DFT results

Formula, Space group, Case, Theory, Remark, Result
Al4 As5 In2 Sb1, "P3m1, trigonal", -, GGA-PBEsol, -, volume 26 Å³ per atom
Al4 Co2 Cu1, "I4/mmm, tetragonal", -, GGA-PBEsol, -, bulk modulus 114 GPa
MoPt2, Immm, at 12 GPa, AM05, -, density of states within about 0.2 eV of the Fermi level 0.578 states/eV per atom; mean Fermi velocity 5.612 10⁵ m/s
Br1 F1 Rb1, "I4/mmm, tetragonal", -, r²SCAN, -, calculated smallest direct gap 2.679 eV
α-nitrogen (N), -, external pressure of 1 GPa, DFT-LDA, -, volume 14 Å³ per atom
As1 Mg1 Ni1, "F4̄3m, cubic", -, mBEEF, -, calculated band gap 0.0 eV
Cl6 Sn1 Tl2, "Fm3̄m, cubic", -, r²SCAN, -, energy of formation -1.2 eV per atom
Ag12 Au1 In3, "Fmm2, orthorhombic", -, N12, -, calculated band gap 0.0 eV
NbSi2O6, P-31m, +0.75% uniaxial strain along [0001], r²SCAN, -, "density of states within about 0.2 eV of the Fermi level 0.646 states/eV per atom; energy relative to the unstrained cell 0.517 meV/atom; uniaxial stress, positive in tension 2.478 GPa"
Cs2InBiI6, R3, +1.5% shear strain between [1-100] and [0001], r²SCAN, "doubtful: the cells may differ in a second way, such as a distortion that only some of them made, so their differences needn't come from the stated change", mean electron mass 0.11 electron masses
Ta3MoN2, P-3m1, P-3m1 order with 25% unlike pairs, GGA-PBEsol, -, longitudinal speed of sound in a polycrystal 5.521 km/s; transverse speed of sound in a polycrystal 2.796 km/s; elastic Debye temperature 397.6 K
Cl6 Sn1 Zn1, "P312, trigonal", -, r²SCAN, -, energy of formation -1.1 eV per atom
Cl3 K1 Mg1, "R3̄, rhombohedral", -, B3LYP, -, calculated smallest direct gap 6.989 eV
Li2MnCl4, I-42m, "+2.4% biaxial strain in the (001) plane, other dimensions held", HSE, -, largest spin moment on one atom 4.299 μB
Pb2Ge3O8, C2/m, -, GGA-PBEsol, -, energy of formation -1.6 eV per atom
Mg1 O12 V5, "C2, monoclinic", -1% uniaxial strain parallel to [100], HSE, -, calculated band gap 1.2 eV
InSc2BSb4, P-4m2, -, DFT-LDA, -, density of states within about 0.2 eV of the Fermi level 0.244 states/eV per atom
Al4 C1 Cl6 O1, "R3m, rhombohedral", external pressure of 0.5 GPa, HSE06+D3, -, change in volume -4.619 %
Cr5 Nb6 Ni1, "Immm, orthorhombic", -1.2% uniaxial strain parallel to [001], r²SCAN, -, volume 15 Å³ per atom
C3H20N4S10, Fmm2, -, rVV10, doubtful, hole mass (harmonic mean over directions) 4.343 m_e
C₄H₁₀Br₂CuN₁₀, "P1̄, triclinic", external pressure of 4 GPa, r²SCAN+D3(BJ), without LO-TO splitting, top optical phonon 3433 cm⁻¹
Fe3 In4, "C2/m, monoclinic", external pressure of 4 GPa, GGA-PBEsol, -, density of states within about 0.4 eV of the Fermi level 0.833 states/eV per atom; largest spin moment on one atom 1.994 μB
Pt1 S4 Sn1, "Imma, orthorhombic", -, SG4, -, mean electron mass 0.45 electron masses
Au3 La4 Ru1, "Pmm2, orthorhombic", -, HSE, -, calculated band gap 0.0 eV
Co1 N2 Ti1, "P3m1, trigonal", -, TASK, -, density of states within about 0.2 eV of the Fermi level 0.434 states/eV per atom; mean Fermi velocity 3.166 10⁵ m/s
Mo1 Na3 O4, "I4̄2m, tetragonal", lattice parameters set to Na₃CrO₄ values, r²SCAN, -, largest spin moment on one atom 0.715 μB
ordered Ga₀.₇₅Al₀.₂₅P₀.₂₅As₀.₇₅, "Pmm2, orthorhombic", +1.5% uniaxial strain parallel to [100], GGA-PBEsol, -, calculated smallest direct gap 0.950 eV
Ca1 Cs1 I3, "Cmcm, orthorhombic", lattice parameters set to CsPbI₃ values, evGW@r²SCAN, -, calculated smallest direct gap 6.817 eV
B2SbAs, Cm, Cm order with 56% unlike pairs, GGA-PBEsol, -, volume 16 Å³ per atom
V2Zr2Se7Te, Pm, on the lattice of Hf2Zr2Se7Te, rev-vdW-DF2, -, density of states within about 0.4 eV of the Fermi level 0.605 states/eV per atom; spin polarisation near the Fermi level 72.28 %; largest spin moment on one atom 1.363 μB
In6 Rh4 Sc3 Ti3, "Amm2, orthorhombic", lattice parameters set to Hf₃Sc₃Rh₄In₆ values, GAM, -, density of states within about 0.4 eV of the Fermi level 0.789 states/eV per atom
FePtNi2, P4/mmm, -, GGA-PBEsol, -, volume 12 Å³ per atom